hexagonal HCdOCl in P6_3mc, hexagonal, +2.4% strain applied along the [11-20] axis / GGA-PBE / average lateral strain -0.911 %